DFT-LDA gives (Ca, Hf) co-substituted perovskite BaTiO3 (1 Ca on Ba sites and 1 Hf on Ti sites per 8 formula units) (one special quasirandom structure relaxed to zero stress, space group R3m, pseudocubic a ≤ b ≤ c) (remark: the same calculation in PBEsol on the r2SCAN+rVV10 structure missed its lab check) an optical permittivity along a of 5.86, an optical permittivity along b of 5.86 and an optical permittivity along c of 5.86.

r²SCAN+rVV10 predicts that the band of the antisymmetric deformation of CH3 bonded to three Mo (mixed with the umbrella of CH3 bonded to three Mo; the lower in wavenumber of 2 such; one mode per cell) at the reacting site after the step OMe* → O* + CH3* (earlier: OMe is adsorbed alone) on adsorbate-free Mo(110) (simulation cell of 1.1 nm²) (remark: not checked against measurements; the product may have lower forms) has an infrared intensity (per cell, field normal to the surface) of 5.6 km/mol.

r²SCAN on HSE06 geometries gives a P-site vacancy adjacent to Mg on the Ga site (V_P–Mg_Ga) in zinc-blende GaP (space group F-43m) (charge +1, spin 1/2, about C3v symmetry, nucleus: P with 3 Ga at 2.32 to 2.35 Å and 1 Mg at 2.46 Å, 4.65 Å from the atom with the most spin, mean of 3 alike) (remark: this charge is never the stable one) a net spin on the atom (in its Voronoi cell) of 0.012 electrons.

RPBE predicts that cubic CuBe (space group Pm-3m) (under (112)[-1-11] shear, all other stress components relaxed) (remark: the structure may change to another form before the highest stress) has a true shear stress (at 22.8% shear strain) of 3.85 GPa, a true shear stress (at 24.5% shear strain) of 3.91 GPa, a true shear stress (at 28% shear strain) of 4.20 GPa, a true shear stress (at 31.5% shear strain) of 4.09 GPa and a true shear stress (at 35% shear strain) of 3.83 GPa.

PBE0-D3(BJ)//ωB97X-D3(BJ) gives the bimolecular gas-phase exchange SiCl(CH2CH3)(CH3)2 + Zn(C2H5)2 → SiCl(CH2CH3)2(CH3) + Zn(C2H5)(CH3) (remark: not checked against measurements) a reaction enthalpy at 298 K of -10.1 kJ/mol.

rev-vdW-DF2 predicts that atomic fluorine on the stepped (211) surface of rhodium (fluorine coverage of 1.4 nm⁻², most stable position) has a largest displacement of a host atom of 0.05 Å and a strain energy of the host lattice of 0.05 eV.

rev-vdW-DF2//r²SCAN+rVV10 gives the etch step (*Si)2(*SiF)SiF → the surface without it + SiF2(g) (SiF2 leaving, with its neighbour's F; biaxially strained by +2%) on Si(100)(2×1) with two F atoms per dimer (one on each Si) (in-plane cell area of 1.23 nm²) (remark: not checked against measurements; for the first to leave a perfect terrace) a reaction energy (to the adsorbed products, before desorption) of 4.24 eV.

DD-PBE0 on HSE06 geometries gives In on the Hf site adjacent to C on the O site (In_Hf–C_O) in m-HfO2 (q = 0, S = 1/2, 3-fold coordinated O site with a mean Hf–O distance of 2.08 Å, approximate C1 symmetry) a net spin on all the C atoms of 0.75 electrons, a net spin on all the Hf atoms of 0.06 electrons, a net spin on all the In atoms of 0.00 electrons and a net spin on all the O atoms of 0.19 electrons.

BEEF-vdW on rev-vdW-DF2 geometries predicts that an ordered monolayer of the carboxylic acid C8H8O2 (R-COOH → RCOO* + ½ H2, R = benzyl) on bare Ir(111) substrate (remark: this kind of calculation missed its lab check) has a packing density with the lowest energy per molecule (out of 3.93, 4.49 and 5.24) of 3.93 molecules/nm².

transition-state theory with Eckart tunneling on PW6B95-D3(BJ)//ωB97X-D3(BJ) predicts that the protolytic elimination of HI from Ti(CH3O)I3 + CH3OH to form Ti(CH3O)2I2 in the gas phase (remark: the same calculation in ωB97M-V missed its lab check on rates) has a log10 of the rate constant in cm³ molecule⁻¹ s⁻¹ (100 °C, high-pressure limit) of -16.7, a log10 of the rate constant in cm³ molecule⁻¹ s⁻¹ (200 °C, high-pressure limit) of -16.1, a log10 of the rate constant in cm³ molecule⁻¹ s⁻¹ (300 °C, high-pressure limit) of -15.8 and a log10 of the rate constant in cm³ molecule⁻¹ s⁻¹ (400 °C, high-pressure limit) of -15.5.

PBE0-D3(BJ) on r²SCAN+rVV10 geometries gives the reaction Hf-O + HBr → Hf-Br + H-O of one molecule with one Hf-O bond in Hf2Si2O5N2 glass (one bond chosen as representative, 1.97 Å long, coordination 4 O + 2 N at the attacked Hf and 2 Hf at the leaving O, angle at that O 132°) (remark: the same calculation in r2SCAN+rVV10 missed its lab check on reaction energies; a learned potential made the glass; other bonds change too; the search is unsure in glasses with a metal; the molecule falls apart with no barrier; the attacked bond doesn't fully break) a reaction energy (from the free gas and the empty glass, negative if favourable) of 0.68 eV.

r2SCAN meta-GGA gives N on O's site in WO3 (space group P21/c) (on the 4e site with 2 W neighbours at a mean 1.97 Å) a Bader charge of the N atom (defect charge +5) of 0.61 e and a Bader charge of the N atom (defect charge -1) of -1.13 e.

HSE06 on r²SCAN geometries predicts that a Zn atom (bonded to 4 O; 2.80 Å from the defect) at an O vacancy holding two H (charge 0; as two H on metals; the missing O was bonded to 1 In and 2 Zn; nearest metals Zn at 1.9 Å, In at 2.1 Å, Zn at 2.1 Å, Zn at 2.8 Å and Zn at 3.0 Å) in non-crystalline In–Ga–Zn oxide with [In]:[Ga]:[Zn] = 5:1:6 (remark: such values missed their lab check; a learned potential made the glass; includes a lasting rearrangement of the glass) has a quadrupole coupling C_Q of ⁶⁷Zn of 26.9 MHz.

r²SCAN on r²SCAN+rVV10 geometries predicts that a surface O atom (bonded to H and 2 La, and to In of the adsorbate; donating an H bond to O; 0.2 Å above the adsorbate-free surface's top heavy atom) beside the adsorbed product of the step O-H* + InMe3 → O-InMe2* + CH4 on hydroxylated hexagonal La2O3(0001), with 10.0 OH per nm² (coverage 0.83 per nm²) (remark: one of several forms of this termination; the surface is metastable, as it has a lower form; the product may have lower forms; a little less sure, as it converged slowly) has a Bader charge of O (with the core hole, counting its charge) of -0.88 e.

HSE06 on r²SCAN geometries predicts that an O atom (neighbours Zn at 1.86 Å (which has 4 O), Zn at 1.95 Å (4 O), In at 2.02 Å (5 O); 2.81 Å from the defect) at an O vacancy holding one H (charge -1; as H on metal; the missing O was bonded to 1 Ga and 3 Zn; nearest metals Zn at 1.7 Å, Ga at 2.1 Å, Zn at 2.5 Å, Zn at 2.8 Å and In at 2.8 Å) in non-crystalline In–Ga–Zn oxide with [In]:[Ga]:[Zn] = 2:1:2 (remark: such values missed their lab check; a learned potential made the glass; it may ionize in a larger cell; metals trap two of the electrons, and in HSE06 such forms are almost never as stable as charge +1; the sign means little, as η is near 1) has a quadrupole coupling C_Q of ¹⁷O of 3.58 MHz and a field-gradient asymmetry η of 0.95.

G0W0@ωB97X-D3(BJ)//ωB97X-D3(BJ) predicts that gaseous Hf(SiCl3)(NMe2)3 (name: tris(dimethylamido)(trichlorosilyl)hafnium) (remark: not checked against measurements) has a binding energy of occupied level 7 (counted from the highest, with levels of like energy grouped) of 11.9 eV, a binding energy of occupied level 8 (counted from the highest, with levels of like energy grouped) of 12.7 eV, a binding energy of occupied level 9 (counted from the highest, with levels of like energy grouped) of 13.2 eV, a binding energy of occupied level 10 (counted from the highest, with levels of like energy grouped) of 13.4 eV, a binding energy of occupied level 11 (counted from the highest, with levels of like energy grouped) of 13.6 eV and a binding energy of occupied level 12 (counted from the highest, with levels of like energy grouped) of 14.1 eV.

HSE06 hybrid DFT predicts that N on O's site next to a vacancy of In in bixbyite In2O3 (space group Ia-3) (charge 0, spin 1, on the In site with 6 O at a mean 2.19 Å, about C1 symmetry, nucleus: N with 1 O at 1.24 Å and 2 In at 2.50 to 2.54 Å, part of the defect and with the most spin) has a principal ¹⁴N hyperfine value (smallest in size) of -11.1 MHz, a principal ¹⁴N hyperfine value (middle in size) of 35.4 MHz, a principal ¹⁴N hyperfine value (largest in size) of 41.7 MHz and a core-polarization part of the isotropic ¹⁴N hyperfine coupling of -31.7 MHz.

LAK on r²SCAN geometries predicts that an O atom (bonded to 3 In; 3.55 Å from the defect) at an O vacancy holding one H (charge +1; as H on metal; the missing O was bonded to 4 In; nearest metals In at 1.9 Å, In at 2.3 Å, In at 2.6 Å, In at 2.8 Å and In at 3.3 Å) in a-InGaO (In:Ga = 3:1) (remark: such values missed their lab check; a learned potential made the glass) has a quadrupole coupling C_Q of ¹⁷O of 6.13 MHz.

HSE06 hybrid DFT gives Hg on the Si site (Hg_Si) in beta-Si3N4 (charge +1, spin 3/2, about C1 symmetry, nucleus: Si with 4 N at 1.71 to 1.74 Å, 1.74 Å from the atom with the most spin, the higher in isotropic coupling's size of 2 such) (remark: the ground state is unsure) a net spin on the atom (in its Voronoi cell) of 0.000 electrons, a net s spin on the atom (in its PAW sphere) of -0.003 electrons, a net p spin on the atom (in its PAW sphere) of -0.008 electrons and a net d spin on the atom (in its PAW sphere) of 0.006 electrons.

r²SCAN+rVV10 gives the etch step (*O)SiF2(CH3) + H2O(g) → *OH + SiF2(CH3)(OH)(g) (H2O breaking the last Si-O back bond) on SiO2(101) surface in the α-cristobalite phase with a silanol number of 4.9 OH/nm² (single silanols) (in-plane cell area of 1.63 nm²) (remark: charges from the smooth valence density) a Bader charge of the reacting Si atom at the transition state of 3.13 e and a Bader charge of the reacting H atom at the transition state of 0.66 e.

DD-r²SCAN predicts that an interstitial N atom (N_i) in monoclinic ZrO2 (space group P21/c) (total magnetization (μB): 0 for q = +3, 1 for q = +2) (remark: such barriers missed their lab check, and real ones can be far lower) has a Marcus capture barrier (electron capture at charge +3) of 1.96 eV.

optB86b-vdW on r²SCAN geometries gives a K substitutional (K_Al) in cubic Al (space group Fm-3m) (remark: not checked against measurements) a solution energy (against bulk K) of 2.61 eV.

RPBE gives an individual tantalum atom on otherwise adsorbate-free NiSi(010) (Pnma indexing, smallest lattice constant b) (remark: the same calculation in r2SCAN+rVV10 missed its lab check on metal adatoms; the adatom is metastable, as it's lower once it enters or rearranges the surface; the thin slab distorts; the surface is metastable, as it has a lower form) an adsorption energy from the free atom (negative if bound) of -6.851 eV.

r2SCAN meta-GGA gives Rh diffusion via vacancies in hexagonal Ti3SiC2 (space group P63/mmc) (occupying the Si lattice site, associated with a missing Si atom) (remark: not checked against measurements) a solute-vacancy binding energy (positive if they attract) of -0.04 eV.

PBEsol on r²SCAN geometries predicts that Fe diffusion via vacancies in trigonal Ni2Al3 (space group P-3m1) (occupying the Al lattice site, associated with a missing Al atom) (remark: the same calculation in r2SCAN missed its lab check) has an activation energy of diffusion at a fixed vacancy concentration of 0.86 eV.

r2SCAN meta-GGA predicts that O_i near the a-Al2O3/a-InGaZn4O7 interface (host a-Al2O3, depth from interface 1: 0.1 Å, bonded neighbors: 2 O at q = +2, 2 Al and 3 Zn at q = -2) (remark: one site in one model; shallow levels aren't counted; includes a wider rearrangement of the stack; the defect moves or rebonds away from this site; its depth differs with its charge) has a stable charge with the Fermi level at the VBM of amorphous InGaZn4O7 of 2 e and a stable charge with the Fermi level at the CBM of amorphous InGaZn4O7 of -2 e.

optB88-vdW//rev-vdW-DF2 predicts that the surface reaction CH2N(a) → HCN(a) + H(a) on the Si termination of Mo3Si(110) in the presence of 17.7 preadsorbed Si atoms per nm² (A = 1.35 nm²) (remark: the same calculation in rev-vdW-DF2 missed its lab check on clean surfaces' barriers; the surface itself rearranges; the layer rearranges into a higher form than its reference, and a lower one may exist; the search may have missed a lower arrangement of the layer) has an activation barrier from the adsorbed reactant of 1.50 eV.

HSE06 hybrid DFT gives a Cd-site vacancy adjacent to Cl on the Te site (V_Cd–Cl_Te) in zinc-blende CdTe (most favourable atomic arrangement for each defect charge) (remark: not checked against measurements) a change in formation energy at a hydrostatic volume change of -1.5% (charge +1, Fermi level at the valence band top) of -21 meV, a change in formation energy at a hydrostatic volume change of +1.5% (charge +1, Fermi level at the valence band top) of -2 meV, a change in formation energy at -2% biaxial strain in the (001) plane in the most favourable orientation (charge +1, Fermi level at the valence band top) of -86 meV, a change in formation energy at +2% biaxial strain in the (001) plane in the most favourable orientation (charge +1, Fermi level at the valence band top) of 27 meV, a change in formation energy at -1% strain under uniaxial stress along [110] in the most favourable orientation (charge +1, Fermi level at the valence band top) of -15 meV and a change in formation energy at +1% strain under uniaxial stress along [110] in the most favourable orientation (charge +1, Fermi level at the valence band top) of 4 meV.

r²SCAN ΔSCF on r²SCAN+rVV10 geometries predicts that a surface As atom (bonded to Ga, and to N of the adsorbate; 0.1 Å above the adsorbate-free surface's top heavy atom) beside reacted NF3 (split into FN (on As and Ga) and 2 × F (on Ga)) on pristine GaAs (110) facet (coverage 0.74 × 10¹⁴ cm⁻²) (remark: its lab check passed, but had no case like this; its calibration, in a metal, may not carry over; other products may be lower; less sure, as electrons probably drifted into a level that the hole pulls down) has a core-level As 3d5/2 binding energy (from the vacuum level of the adsorbate-free surface, calibrated to one measured line) of 46.46 eV.

r2SCAN meta-GGA gives an O atom (bonded to 3 Ga; 2.61 Å from the defect) (the lower in shift of 2 such) at an O vacancy holding two H (charge +2; as one H on metal and a hydroxyl; the missing O was bonded to 3 Ga; nearest metals Ga at 1.9 Å, Ga at 2.0 Å, Ga at 2.1 Å, Zn at 3.0 Å and Ga at 3.1 Å) in amorphous Ga-Zn oxide (Ga:Zn = 5:1) (remark: not checked against measurements; a learned potential made the glass; without the cell's charged background, about 0.2 eV higher per unit of positive charge; with the core hole its sign may differ) an initial-state O 1s binding-energy shift (relative to its element's mean in the defect-free film) of 0.21 eV and an initial-state O 1s binding-energy shift (relative to the same atom without the defect) of 0.70 eV.

DD-PBE0 on HSE06 geometries gives an O-site vacancy (V_O) in zircon-type ZrSiO4 (charge +1, spin 1/2, about Cs symmetry, nucleus: Zr with 7 O at 2.03 to 2.27 Å, 3.78 Å from the atom with the most spin) (remark: this charge is never the stable one) a quadrupole coupling eQVzz/h of ⁹¹Zr of -53.9 MHz and a net spin on the atom (in its Voronoi cell) of 0.073 electrons.

r²SCAN+rVV10//rev-vdW-DF2 predicts that the surface reaction CHCHCHC_ads → CCHCHC_ads + H_ads on RuAl(110), Al/Ru termination (remark: the same calculation in rev-vdW-DF2 missed its lab check; the slab's lower magnetic state isn't used) has an activation barrier from the adsorbed reactant of 0.25 eV.